Calculated properties

LiOH·H2O (space group Pm) by HSE06 → calculated band gap 6.84 eV
HfMn (space group Pm-3m) by PBE → calculated band gap 0.00 eV
B2AsP (space group P-4m2) by HSE06 → calculated band gap 1.61 eV
cesium hexafluorohafnate (space group Fm-3m), start: r²SCAN by GW (G0W0 from r2SCAN) → calculated band gap 11.48 eV
NaSbBr6 (space group R-3) by HSE06 → calculated band gap 1.98 eV
Sn2Hf5Te3Se9 (space group Cm) by HSE06 → calculated band gap 0.33 eV
MgKSb (space group P4/nmm) by r2SCAN → calculated band gap 1.74 eV
vanadyl dibromide (space group C2) by r2SCAN+rVV10 → calculated band gap 1.40 eV
CdTl3SbO5 (space group P1) by HSE06 → calculated band gap 2.19 eV
ZrHfB4 (space group P6/mmm) by r2SCAN → calculated band gap 0.00 eV
BaB2C4 (space group Amm2) by HSE06 → calculated band gap 0.00 eV
CoAlO(AsO4) (space group C2/c) by HSE06 → calculated band gap 4.07 eV
tin dichloride difluoride (space group I4/mmm) by HSE06 → calculated band gap 3.96 eV
Be2LiKAs2 (space group P-3m1) by HSE06 → calculated band gap 1.95 eV
SrSiTeO6 (space group P312) by an optimally tuned hybrid with spin-orbit coupling → calculated band gap 6.73 eV
Ni2In-type strontium hydride by r2SCANh → calculated band gap 2.36 eV
RbCuCd3S4 (space group R3m) by HSE06 → calculated band gap 1.13 eV
LiBeF3 (space group P21/c) by an optimally tuned hybrid → calculated band gap 14.87 eV
stannite Cu2ZnGeSe4 (space group I-42m) by HSE06 → calculated band gap 0.81 eV; vs experiment: Cu2ZnGeSe4 (phase not stated): band gap 1.57 eV (300 K, direct, average or recommended value)
Au3LiNa4O4 (space group Pmn21) by r2SCANh → calculated band gap 2.57 eV
tetragonal thallium indium ditelluride by HSEsol → calculated band gap 0.83 eV; vs experiment: band gap 0.86 eV (indirect)
Hf2BaO5 (space group Cmmm) by r2SCAN → calculated band gap 3.80 eV
dicalcium plumbide (space group Pnma) by HSE06 → calculated band gap 0.28 eV; vs experiment: band gap 0.46 eV (PbCl2 type)
NiAs-type titanium monoselenide by PBE → calculated band gap 0.00 eV
LaBaF5 (space group P4/mmm) by r2SCAN → calculated band gap 6.22 eV
LiBS2O8 (space group P-4) by GW (G0W0 from r2SCAN) → calculated band gap 10.79 eV
Li3Cs3As2 (space group R-3m) by HSE06 → calculated band gap 1.66 eV
Ir2CdSe4 (space group Fd-3m), spin-paired calculation by r2SCAN → calculated band gap 0.92 eV
Cs4SnSeCl4 (space group C2/m) by HSE06 → calculated band gap 2.16 eV
α-lead(IV) oxide by HSE06 → calculated band gap 0.28 eV; vs experiment: PbO2 (β, P42/mnm): optical gap 1.7 eV
AuFeF6 (space group I4/m) by r2SCAN+U → calculated band gap 1.16 eV
FeNa2CsAs2 (space group C2/m) by r2SCAN → calculated band gap 0.78 eV